rhenium in P6₃/mmc, #194, substitutional cobalt dopant (Co_Re) by optB86b-vdW on r2SCAN geometries (remark: not checked against measurements) -> dissolution energy of Co, referenced to bulk Co 0.07 eV
reaction IrF6(g) + (CH3)3CNH2(g) → Ir(s) + CH3CCH(g) + HCN(g) + 6 HF(g) by ωB97M-V with measured sublimation enthalpies (remark: this method missed its lab check) -> 298 K reaction enthalpy -2.66 eV
acid hydrolysis of the Si–Br bond in SiH₃-Br by aqueous H₃O⁺, 1 M etchant, 3 more waters treated explicitly, associative channel by r2SCAN-D4/SMD//B3LYP-D4 (remark: this method missed its lab check; the change with temperature is unreliable; rough, as its top isn't a saddle; probably too high, as the hydronium must stay beside the bond) -> log10 of the Eyring rate constant per bond (s⁻¹) at 80 °C and 1 M etchant 3.6, log10 of the Eyring rate constant per bond (s⁻¹) at 160 °C and 1 M etchant 4.0
an O vacancy near the interface of amorphous SiO2 on amorphous InGaZnO4, 3.2 Å into the amorphous SiO2 from interface 1, at a site bonded to 2 Si by HSE06 hybrid DFT (remark: one site in one model) -> M_tot (spin) for charge state +2 0.00 μB, smallest Si-Si interatomic distance across the vacant site (charge state +2) 5.44 Å
P42/nmc tetragonal modification of HfO₂, under no external stress by HSE06 on r2SCAN+rVV10 geometries (remark: the same calculation in r2SCAN+rVV10 missed its lab check) -> relative energy (polar Pca2_1 phase = 0) 77.2 meV per formula unit
amorphous sp²-bonded BN, reaction B-N + H2 → B-H + H-N of one molecule with one B-N bond, lowest found in a search over such bonds by r2SCAN+rVV10 (remark: barely checked against measurements; the glass is a bond-switching model; probably about 0.2 eV too low, to judge by coupled cluster on molecules; the H passes by way of another atom) -> ΔE‡ (relative to the separated gas molecule and glass) 0.19 eV
Zr-substitutional Mo in freestanding ML 1T-ZrSe₂ by HSE06 hybrid DFT (remark: such sites, shapes and spins missed their lab check) -> M_tot (spin only, q = +2) 0.0 μB, d(Mo–Se) to the nearest neighbour at q = +2 2.33 Å, Bader net charge on molybdenum in charge state +2 1.39 e, M_tot (spin only, q = +1) 1 μB, d(Mo–Se) to the nearest neighbour at q = +1 2.33 Å, Bader net charge on molybdenum in charge state +1 1.37 e
amorphous phase of In-Ga-Zn-O with 4:2:3 cation stoichiometry, O atom (bonded to 3 In and 1 Zn; 3.71 Å from the defect) at interstitial H (charge -1; as H on metal; nearest metals In at 1.8 Å, In at 2.1 Å, Zn at 2.5 Å, Ga at 2.5 Å and Zn at 3.2 Å) by r2SCAN meta-GGA (remark: not checked against measurements; a learned potential made the glass; usually not the lowest form at this charge; without the cell's charged background, about 0.2 eV higher per unit of positive charge; with the core hole its sign may differ) -> initial-state O 1s core-level binding energy shift relative to the O average in the defect-free film -0.26 eV, initial-state ΔBE(O 1s) vs. the same atom without the defect -0.05 eV
the reaction HCHO* → HCO* + H* on Si-terminated TaSi2(10-12) by optB88-vdW//rev-vdW-DF2 (remark: the same calculation in rev-vdW-DF2 missed its lab check; the surface itself rearranges) -> activation energy from the adsorbed reactant 1.18 eV, saddle-point energy with respect to the gaseous reactant -0.86 eV
interstitial O in a stack of amorphous HfO2 between TiN(001) electrodes, 1.7 Å from the electrode's outer plane at interface 1, 8.6×10¹³ per cm² by HSE06 hybrid DFT (remark: one site in one model; the defect moves or rebonds away from this site; includes a wider rearrangement of the stack; not checked against measurements) -> defect formation energy for electrons exchanged with the electrode Fermi level, with respect to O₂ molecules -3.99 eV
oxygen–calcium neutral-atom pair in isolation, lowest-energy state found, μ > 0 for Ca(δ+) polarity by scalar-relativistic r2SCAN -> dipole moment function μ(R) at R = 0.1 Å 2.61 D, dipole moment function μ(R) at R = 0.125 Å 5.10 D, dipole moment function μ(R) at R = 0.15 Å 4.89 D, dipole moment function μ(R) at R = 0.2 Å 4.48 D, dipole moment function μ(R) at R = 0.25 Å 3.91 D, dipole moment function μ(R) at R = 0.3 Å 2.85 D
ordered Hf₀.₅Zr₀.₅O₂ in Pc, #7, oxygen–oxygen defect pair (Oᵢ–Oᵢ), ferroelectric orthorhombic phase with alternating (001) planes of Hf and Zr, q = 0, at the O site neighboring 2 Zr at 2.04–2.16 Å and 1 Hf at 2.13 Å by r2SCAN meta-GGA -> Bader charge of one Hf atom 2.9 Å from the defect center 2.66 e, Bader charge of one O atom 3.0 Å from the defect center -1.35 e, Bader charge of one O atom 3.1 Å from the defect center -1.34 e, mean QTAIM charge q(O) of 2 atoms 3.3 Å from the centre of the defect -1.31 e, Bader charge of one Hf atom 3.4 Å from the defect center 2.66 e, Bader charge of one O atom 3.4 Å from the defect center -1.31 e
homogeneous gas-phase protolytic reaction between WF₆ and H₂O₂ producing W(OOH)F₅ and HF by PBE0-D3(BJ)//ωB97X-D3(BJ) (remark: the same calculation in ωB97M-V missed its lab check on transition metals' reaction enthalpies) -> ΔH of reaction at 298 K 20.7 kJ mol⁻¹
amorphous In-Ga oxide (In:Ga = 1:5), Ga atom (neighbours O at 1.83, 1.84, 1.85 and 1.85 Å; nearest metal Ga at 2.85 Å; 4.64 Å from the defect) at an O vacancy (charge +1; the missing O was bonded to 3 Ga; nearest metals Ga at 1.7 Å, Ga at 1.8 Å, Ga at 2.3 Å, Ga at 2.7 Å and Ga at 3.4 Å) by r2SCAN meta-GGA (remark: a learned potential made the glass; the structure isn't a minimum in HSE06; this form is never the stable one in HSE06) -> s-projected atomic spin population (PAW sphere) 0.003 electrons, p-orbital spin population in the atom's PAW sphere 0.003 electrons, spin-up minus spin-down d occupation in the atom's PAW sphere 0.000 electrons
sapphire (aluminum(III) oxide), gallium dopant on an aluminum site (Ga_Al), charge -1, spin 1/2, about C3 symmetry, nucleus: Ga with 6 O at 2.00 to 2.26 Å, part of the defect and with the most spin by HSE06 hybrid DFT (remark: this charge is never the stable one) -> nuclear quadrupole coupling constant (NQCC) of gallium-69 20.0 MHz, EFG asymmetry parameter η 0.00, local spin population from Voronoi analysis 0.442 electrons, s-projected spin magnetization within the atom's PAW sphere 0.425 electrons, p-orbital spin population in the atom's PAW sphere 0.007 electrons, atomic d spin population ρ_d (PAW sphere) 0.001 electrons
gas-phase dissociative electron attachment e⁻ + HNEtMe → CH3NHCHCH3 + H⁻, parent molecule: ethylmethylamine by ωB97M-V//ωB97X-D3(BJ) (remark: not checked against measurements) -> thermodynamic threshold energy at 0 K 3.05 eV
C substituting for Si at the coincidence interface of tetragonal MoSi2(110) with Si-terminated 3C-SiC(111), one solute atom per 0.71 nm², with SiC strained -2% and -2.3% to fit a 4:9 surface-cell match at 0.1° rotation by r2SCAN meta-GGA (remark: not checked against measurements; an idealized interface, with no sites tried inside the SiC; a lower, rearranged form isn't counted; may not be fully relaxed) -> free surface segregation energy, bulk MoSi₂ substitutional site → MoSi₂ fracture surface (negative when surface-bound) -1.55 eV
silicon–hydrogen bond scission in SiH₂F-H on reaction with OH⁻ under aqueous conditions, 1 M etchant, 3 more waters treated explicitly, associative channel by ωB97M-V/C-PCM//B3LYP-D4 (remark: this method missed its lab check) -> overall free-energy barrier ΔG‡ (25 °C, largest climb from the reactants or any earlier minimum) 57.8 kJ mol⁻¹, log10 of the Eyring rate constant per bond (s⁻¹) at 25 °C and 1 M etchant 2.7
ionizing collision of an electron with a free RhBr₄ molecule producing RhBr₃ + Br⁺ + 2e by B2GP-PLYP-D3(BJ)//ωB97X-D3(BJ) (remark: not checked against measurements; a ground state's spin is unsure) -> thermodynamic threshold energy at 0 K 13.46 eV
Y-doped wurtzite Al₀.₇₅Sc₀.₂₅N with Y on 16.7% of cation sites, stress-free, Al₂₈Sc₁₂Y₈N₄₈ SQS supercell, one configuration by r2SCAN+rVV10 -> piezoelectrically stiffened longitudinal sound velocity along the c axis 8.07 km/s
the gas-phase dissociative ionization e⁻ + PhCF3 → Ph⁺ + CF3 + 2 e⁻, parent molecule: trifluoromethylbenzene by ωB97M-V//ωB97X-D3(BJ) -> thermodynamic threshold energy at 0 K 12.88 eV
NH₃-induced splitting of Si(OH)F₂-OSiH₃ (SiO₂ model cluster) at its Si–O bond under aqueous conditions, 1 M etchant, 3 more waters treated explicitly, associative channel by LC-ωPBE-D3(BJ)/SMD//B3LYP-D4 (remark: this method missed its lab check) -> ΔG_RC relative to isolated reactants (T = 25 °C) -6.6 kJ mol⁻¹, first transition-state free energy referenced to the reactants at infinite separation (silicon–nitrogen bond formation, 25 °C) 36.4 kJ mol⁻¹, Gibbs energy change from the separated reactants to the first intermediate (adduct) at 25 °C 5.1 kJ mol⁻¹, Gibbs free energy of TS2 (Si–O bond formation) relative to the separated reactants at 25 °C 39.8 kJ mol⁻¹, ΔG of the second intermediate vs. separated reactants (adduct, 25 °C) 21.0 kJ mol⁻¹, Gibbs free energy of TS3 (3 H transfers) relative to the separated reactants at 25 °C 50.7 kJ mol⁻¹
an O vacancy with added 2 Cl near the interface of amorphous Al2O3 on amorphous InGaZnO4, 0.2 Å into the amorphous InGaZnO4 from interface 1 by r2SCAN meta-GGA (remark: one site in one model; a lower structure may be missing; not checked against measurements) -> E_b relative to 2 free Cl atoms (positive if bound), at fixed charge q = +2 2.33 eV, total binding energy with respect to 2 isolated Cl atoms (positive = stable), Fermi level at the a-InGaZnO₄ valence band edge 2.33 eV, total energy gain from adding 2 free Cl atoms, with the Fermi level in the middle of the gap of amorphous InGaZnO₄ 2.83 eV, total binding energy with respect to 2 isolated Cl atoms (positive = stable), Fermi level at the a-InGaZnO₄ conduction band edge 4.34 eV
an O vacancy near the interface of amorphous Al2O3 on amorphous InGaZn4O7, 6.7 Å into the amorphous InGaZn4O7 from interface 2, at a site bonded to 1 Ga + 1 In + 1 Zn by HSE06 hybrid DFT (remark: one site in one model; a metastable level; the glass itself may hold the carrier; this method missed its lab check; includes rebonding) -> ε_vert(+1→0) − E_VBM(a-InGaZn₄O₇) 2.82 eV, E_rel (q: +1 → 0, after the vertical transition) 1.26 eV, ε_vert(0→+1) − E_VBM(a-InGaZn₄O₇) 0.13 eV, E_rel (q: 0 → +1, after the vertical transition) 1.43 eV, mass-weighted structural difference between the equilibrium geometries in charge states +1 and 0 17.3 amu^½ Å